1. In-Ga-O in the amorphous phase (In:Ga at. ratio 1:1), hydroxyl's O at interstitial H (charge +1): HSE06 ΔSCF on r2SCAN geometries (remark: a learned potential made the glass; some sites include a lasting rearrangement of the glass) scatter (1σ) of the core-level O 1s binding-energy shift (over 32 sites) 0.37 eV
2. amorphous Ga2O3, Ga atom (bonded to 5 O; 2.76 Å from the defect) at interstitial H (charge -1; as a hydroxyl; nearest metals Ga at 2.4 Å, Ga at 2.5 Å, Ga at 2.8 Å, Ga at 3.0 Å and Ga at 3.0 Å): HSE06 on r2SCAN geometries (remark: such values missed their lab check; a learned potential made the glass; metals trap two of the electrons; includes a lasting rearrangement of the glass) quadrupole coupling C_Q of ⁷¹Ga -7.0 MHz
3. zinc-blende BN, vacancy–Si complex (V_B–Si_B), charge 0, spin 1, about Cs symmetry, nucleus: B with 4 N at 1.53 to 1.58 Å, 1.53 Å from the atom with the most spin, mean of 2 alike: PBEsol on HSE06 geometries isotropic ¹¹B hyperfine coupling a -6.97 MHz, axial ¹¹B hyperfine coupling b (A∥ = a + 2b) 1.34 MHz, quadrupole coupling eQVzz/h of ¹¹B 0.36 MHz, net spin on the atom (in its Voronoi cell) 0.000 electrons
4. dissociation of adsorbed N2H4 to adsorbed NH2NH and H on Rh(211) with 1.7 preadsorbed acetylacetonate ligands per nm², 1.78 nm² cell, acac: acetylacetonate: harmonic transition-state theory on r2SCAN+rVV10//rev-vdW-DF2 (remark: the same calculation in rev-vdW-DF2 missed its lab check on clean surfaces' barriers; the slab's lower magnetic state isn't used) log10 of the forward rate constant in s⁻¹ (200 °C) 6.2, log10 of the forward rate constant in s⁻¹ (300 °C) 7.5, log10 of the forward rate constant in s⁻¹ (400 °C) 8.4, log10 of the backward rate constant in s⁻¹ (300 °C, per site at unit coverages) 4.4
5. the reactant complex of the gas-phase abstraction Sc(acac)3 + CH3 → Sc(CH3C(O)CHC(CH2)O)(acac)2 + CH4, doublet; acac: acetylacetonate: PBE0-D3(BJ)//ωB97X-D3(BJ) (remark: not checked against measurements) enthalpy at 298 K relative to the separated reactants -9.3 kJ/mol
6. NH2O⁻ attack on a GeH(SiH3)2-SiH3 cluster representing SiGe with Ge–Si bond rupture in aqueous medium, 3 additional explicit water molecules, 1 M etchant, direct pathway without adduct formation: r2SCAN-D4/SMD//B3LYP-D4 (remark: this method missed its lab check; no saddle was found, so a constrained structure stands in for it; in ωB97M-V/SMD it lies below a neighboring minimum, so is no barrier from that side) Gibbs energy of the first transition state relative to the separated reactants (Ge-O forms and Ge-Si breaks, 25 °C) 122.0 kJ/mol
7. Pd2Si [P-62m], Ag migration by the vacancy mechanism, on Pd's site, paired with a vacancy of Pd: DFT-r2SCAN (remark: not checked against measurements; activation energies built on it missed their lab check) migration barrier (in all three dimensions) 1.22 eV, top of the highest hop in which the guest moves (above the lowest guest-vacancy pair) 0.34 eV
8. sapphire (Al2O3), La–F complex (La_Al–F_O), charge 0, spin 1/2, about C1 symmetry, nucleus: La with 9 O at 2.15 to 3.05 Å and 1 F at 2.22 Å, part of the defect, 3.09 Å from the atom with the most spin: DD-PBE0 on HSE06 geometries (remark: this charge is never the stable one; the isotropic part lacks core polarization) isotropic ¹³⁹La hyperfine coupling a 361 MHz, axial ¹³⁹La hyperfine coupling b (A∥ = a + 2b) 38.3 MHz
9. breaking of the Si-N bond of SiF2-NH in the cyclic cluster SiF2NH(SiH2NH) (Si3N4 model) by the F⁻ anion in aqueous medium, 3 additional explicit H₂O, etchant at 1 mol L⁻¹, associative reaction path: ωB97M-V/SMD//B3LYP-D4 (remark: this method missed its lab check) Gibbs energy of the reactant complex relative to the separated reactants (25 °C) 27.8 kJ/mol, Gibbs energy of the first transition state relative to the separated reactants (Si-F forms, 25 °C) 31.5 kJ/mol, Gibbs energy of the first intermediate relative to the separated reactants (adduct, 25 °C) -12.9 kJ/mol, Gibbs energy of the second transition state relative to the separated reactants (H transfer, 25 °C) 7.0 kJ/mol, Gibbs energy of the second intermediate relative to the separated reactants (adduct, 25 °C) -3.3 kJ/mol, Gibbs energy of the third intermediate relative to the separated reactants (adduct, 25 °C) -3.7 kJ/mol
10. aqueous reaction in which HO2⁻, keeping its O-O bond, cleaves the Ti-N bond of TiF3-NHTi(OH)3, modelling the oxidized surface of a nitride of Ti, 3 additional explicit water molecules, 1 M etchant, pathway in which the metal first binds the incoming group: ωB97M-V/SMD//B3LYP-D4 (remark: this method missed its lab check; the metal has fewer neighbors than in many solids, so may react far more easily than its film; the metal may hold too few waters; ωB97M-V's barriers on metals are below measured ones; forms with a further bridge, which can be much lower, were left out) Gibbs energy barrier at 25 °C (largest rise from the reactants or any minimum reached first) 33.8 kJ/mol, log10 of the Eyring rate per bond in s⁻¹ (25 °C, 1 mol/L of etchant) 6.9
11. P21/c monoclinic phase of ZrO2 with Sr dopants on 6.25% of cation sites and Mo co-dopants on 6.25%, unstressed, disorder represented by a single Zr28Sr2Mo2O64 quasirandom cell: DFT (LDA) (remark: not checked against measurements) energy relative to the polar Pca21 phase -19.2 meV per formula unit
12. wurtzite CdSe (P6₃mc) containing 1.1×10²¹ cm⁻³ of Br on the Se site (6.25% substitution), without spin-orbit coupling, r2SCAN+rVV10 cell size and shape kept as before doping, periodically spaced neutral dopants: LAK on r2SCAN geometries (remark: the same calculation in HSE06 missed its lab check) Fermi level above the valence band edge 2.778 eV, rise of the absorption edge 1.390 eV, optical effective mass of the electrons 0.478 m_e, unscreened plasma energy 1.78 eV